DFT results

* CSi3 in P2/m: SCAN DOS within ~0.2 eV of EF 0.176 states/eV per atom
* AgNi in Pm-3m: DFT-LDA formation energy from the elements 0.29 eV atom⁻¹